DFT (r2SCAN) predicts that an O atom (bonded to 1 In, 1 Ga and 1 Zn; 2.98 Å from the defect) at an O vacancy holding one H (charge -1; as H on metal; the missing O was bonded to 2 In, 1 Ga and 1 Zn; nearest metals Zn at 1.8 Å, Ga at 1.9 Å, In at 2.0 Å, In at 2.6 Å and In at 3.8 Å) in low-density a-InGaZnO4 model with ρ = 5.24 g·cm⁻³ (remark: such values missed their lab check; a learned potential made the glass; it may ionize in a larger cell; metals trap two of the electrons, and in HSE06 such forms are almost never as stable as charge +1) has a nuclear quadrupole coupling constant C_Q of ¹⁷O of 4.78 MHz and an electric field gradient asymmetry parameter of 0.75.